{"compound": "PdAg₃Au₂", "space_group": "P6/mmm", "method": "r2SCAN meta-GGA", "density of states at the Fermi level with spin-orbit coupling [per eV per atom]": 0.29}